First-principles data

Formula; Symmetry; Functional; Remark; Energy relative to the composition-weighted average of Cs5AgSe3 and Cs5AgS3 in their P31m forms [meV per atom]
Cs5AgSe2S; Cm; PBEsol; doubtful: it includes the strain energy of another functional's geometry; -0.250